Calculated properties

r²SCAN molecular dynamics predicts that the recoil ejection of MoCl5 from the surface of one-layer MoS2 bearing 8.6 added Cl atoms per nm² (MoCl5 launched as a whole with 1.24 eV along the outward normal, its Mo having 1 bond to surface S and lying 1.66 Å below the outermost atom, 1.40 nm² surface cell, T = 0 K, single trajectory) has a sphere-integrated magnetic moment on the MoCl5 fragment after 810.12 fs of 0.92 μ_B and a sphere-integrated magnetic moment on the MoCl5 fragment after 958.75 fs of 0.92 μ_B.